Si: the Si(001) surface with 1 B, 1 Cl and 2 H added, structure 42769b by r2SCAN meta-GGA => energy from the start -0.64 eV